First-principles data

compound; symmetry; case; functional; remark; result
MgN₃Zr₂; Pnma, orthorhombic; (001) slab, 4.8 Å film; HSE; -; calculated electronic band gap 0.0 eV
Cd₂P₂Ra; P3̄m1, trigonal; -; GGA-PBEsol; -; electron effective mass 0.07 m_e
ilmenite-type lithium niobate; R3̄, rhombohedral; Sn-for-Li substitution, 1 in 8; r2SCAN+D3(BJ)-ATM; -; "total spin moment per cell 1 μB; largest local magnetic moment (spin contribution) 0.334 μB"
BiCoSbY₆; P6̄, hexagonal; -; SOGGA11; -; calculated electronic band gap 0.0 eV
Sn4S3Se2Te3; P3m1; neutral S-on-Sn antisite (site 2 of 4), 36-atom cell; r2SCAN+SOC; -; DOS within ~0.4 eV of EF 0.183 states/eV per atom
Cu₃O₆Sr₂Y; -; (101) slab, about 11 Å thick (on the ordered crystal's own axes), with Ag for the outermost Cu; GGA-PBEsol; -; calculated electronic band gap 0.0 eV
HNRa; I4mm, tetragonal; neutral H self-interstitial, 24-atom cell; HSE; -; "calculated E_LUMO − E_HOMO 0.810 eV; total spin moment per cell 1 μB; largest local magnetic moment (spin contribution) 0.236 μB"
Al₃Ir₂La; P6/mmm, hexagonal; Y-for-La substitution, 1 in 6; HSEsol; -; DOS within ~0.4 eV of EF 0.351 states/eV per atom
W2ReS4Se2; Cm; sheet, 1 layer; LDA; -; DOS within ~0.2 eV of EF 0.605 states/eV per atom
Hf2TiN2; C2/m; (001) surface, 11.3 Å film; PET-OMat-S (machine-learned potential); -; surface energy 2.0 J m-2
CdOZnZr₄; P1̄, triclinic; -; LDA (VWN); doubtful: it includes the strain energy of another functional's geometry; mixing enthalpy with respect to C2/m Zr₄Zn₂O and C2/m Zr₄Cd₂O 17.18 meV/atom
TiNiZnIn; F-43m; -; PET-OMat-S (machine-learned potential); -; formation enthalpy -0.2 eV/atom
AlIn₂N₇Sc₄; Imm2, orthorhombic; neutral N vacancy (site 2 of 7), 28-atom cell; r²SCAN; doubtful: the moment doesn't fit the electron count, so bands are partly filled on this k-mesh; "calculated widest DOS gap near the Fermi level EF 1.012 eV; calculated E_LUMO − E_HOMO 0.000 eV"
BaCuFeGa₅; C2/m, monoclinic; -; GGA-PBEsol; -; "crystallographic density Dx 6.925 g cm⁻³; mean nearest-neighbour distance 2.498 Å; a-axis lattice constant 10.92 Å; cell parameter along the b axis 6.991 Å; cell length c 8.221 Å; cell angle beta (conventional cell) 112.3 degrees"
TaTi; Cmmm, orthorhombic; (100) slab, 9.3 Å film; GGA-PBEsol; -; surface energy 2.2 J m-2
AuCuSn₂; P3̄m1, trigonal; (101̄0) slab, 11.0 Å film; HSE; -; work function Φ 4.4 eV
calcium metavanadate; C2/m, monoclinic; -; r2SCAN0; -; "calculated widest DOS gap near the Fermi level EF 5.688 eV; calculated E_LUMO − E_HOMO 5.688 eV"
RbLaS2; R-3m; (11-20) surface, 6.4 Å film; WC; -; CBM depth below vacuum 1.9 eV
FeNi₄Pd; C2/m, monoclinic; (110) slab, 12.8 Å film; GGA-PBEsol; -; surface energy 2.6 J m-2
Br₆Ca₂Pb; P3̄1m, trigonal; (101̄0) slab, 12.6 Å film; HSE12; -; CBM depth below vacuum 2.4 eV
platinum ditelluride; P6₃mc, hexagonal; ultrathin sheet, 1 layer; r2SCAN+D3(BJ); -; CBM depth below vacuum 4.1 eV
Mg₂O₃Zn; -; (001) slab, about 13 Å thick ({100} on the underlying cubic axes), with Cu for the outermost Zn; BLYP; -; DOS within ~0.2 eV of EF 0.376 states/eV per atom
cesium manganese bromide; P6₃/mmc, hexagonal; -; HISS; not the ground state; calculated electronic band gap 4.8 eV
CaMgP₂Se₆; R3, rhombohedral; ultrathin sheet, 2 layers; HSE06+D3; -; CBM depth below vacuum 3.7 eV